Simulation summary

Q: What does LAK on r2SCAN geometries give for a Zn atom (with a share of the trapped electrons; neighbours O at 1.94, 1.97 and 2.12 Å; nearest metal In at 2.64 Å; 4.17 Å from the defect) at interstitial H (charge -1; as a hydroxyl; nearest metals Zn at 2.2 Å, Zn at 2.4 Å, Zn at 2.5 Å, In at 2.7 Å and In at 2.7 Å) in a-In-Zn-O (cation ratio In:Zn = 1:2) (remark: such values missed their lab check; a learned potential made the glass; metals trap two of the electrons, and in HSE06 such forms are almost never as stable as charge +1; includes a lasting rearrangement of the glass)?
A: The electric quadrupole interaction constant C_Q(⁶⁷Zn) is 22.9 MHz and the quadrupolar asymmetry is 0.36.

Q: What does LAK on r2SCAN geometries give for a Zn atom (bonded to 3 O; 3.67 Å from the defect) at an O vacancy (charge 0; the missing O was bonded to 2 Ga and 1 Zn; nearest metals Ga at 1.5 Å, Ga at 1.6 Å, Zn at 2.3 Å, Zn at 3.3 Å and Ga at 3.6 Å) in a-Ga-Zn-O (cation ratio Ga:Zn = 1:1) (remark: such values missed their lab check; a learned potential made the glass)?
A: The electric quadrupole interaction constant C_Q(⁶⁷Zn) is 56.8 MHz.

Q: What does DFT-r2SCAN give for a Zn atom (bonded to 4 O; 3.44 Å from the defect) at an O vacancy with one H 2.6 Å away (charge -1; as H on metal; the missing O was bonded to 4 Zn; the metals nearest to the vacant site are Zn at 1.5 Å, Zn at 1.6 Å, Zn at 1.8 Å, Zn at 2.1 Å and Zn at 3.5 Å) in a-Ga-Zn-O (cation ratio Ga:Zn = 1:2) (remark: such values missed their lab check; a learned potential made the glass; metals trap two of the electrons, and in HSE06 such forms are almost never as stable as charge +1)?
A: The electric quadrupole interaction constant C_Q(⁶⁷Zn) is -23.8 MHz and the quadrupolar asymmetry is 0.54.